MgZn$_5$Se$_6$ (P3m1, No. 156) by AM05 => hole effective mass (harmonic mean over directions) 0.303 m0